First-principles data

Co1 Cr1 F6 Li1 in No. 163 / r2SCAN / largest on-site spin moment 2.890 μ_B